First-principles data

## Rb (elemental rubidium) (I4/mmm)
BEEF-vdW results
density of states within about 0.2 eV of the Fermi level: 0.908 states/eV per atom
mean Fermi velocity: 7.412 10⁵ m/s
energy relative to the bcc structure: -0.030 meV/atom

## wurtsalt ZnZrN$_{2}$, biaxial ε$_{∥}$ = -1.5%, (0001) plane
r2SCAN results
theoretical smallest direct gap: 2.914 eV